First-principles data

compound; space group; functional; mean distance between the palladium site and the 10 closest atoms [Å]
Pd₄GeSi₃; P2₁/m, no. 11; PBEsol; 2.671